{"formula": "Tb2MgNi9Zn3B3", "sg": "P6/mmm", "xc": "DFT-r2SCAN", "volumetric mass density [g/cm^3]": 8.17, "decomposition energy ΔE_d (compound minus competing phases) [meV atom⁻¹]": -46, "N(E_F) [per eV per atom]": 0.35}
{"formula": "Ti6RuTe2", "sg": "P-62m", "xc": "DFT-r2SCAN", "atomic volume [Å³ per atom]": 17.8}